Simulation summary

monoclinic HfO₂, La_Hf-W_Hf pair, charge +2, spin 1/2, about C1 symmetry, nucleus: O with 2 Hf at 2.04 to 2.08 Å, 1 O at 2.09 Å and 1 La at 2.36 Å, 2.09 Å from the atom with the most spin
functional: HSE06 hybrid DFT
isotropic ¹⁷O hyperfine coupling a: -59.5 MHz
axial ¹⁷O hyperfine coupling b (A∥ = a + 2b): -73.9 MHz
quadrupole coupling eQVzz/h of ¹⁷O: -7.11 MHz
field-gradient asymmetry η: 0.34
net spin on the atom (in its Voronoi cell): 0.442 electrons
net s spin on the atom (in its PAW sphere): 0.010 electrons